Computed values

Q: What does r2SCAN+rVV10 give for Ga2Po5 (I4/m)?
A: The volume is 34.0 Å³/atom.

Task: estimate the r2SCAN meta-GGA result for Sc2RhGa3 (P63/mmc, hexagonal).
Answer: volume 16.6 Å³/atom

Task: estimate the r2SCAN+U result for CuZn2IrO6 (P21/c, monoclinic).
Answer: volume 10.5 Å³/atom

Q: What does r2SCAN meta-GGA give for NiAs2O (P21/m, monoclinic)?
A: The volume is 18.6 Å³/atom.